Simulation summary

HfCrNO in R3m by DFT-PBE => magnetic moment 0.25 μB per atom
Mo1 Nb2 O8 Zr1 in Pmm2, +3% uniaxial strain parallel to [010] by r2SCAN+rVV10 => magnetic moment 0.00 μB per atom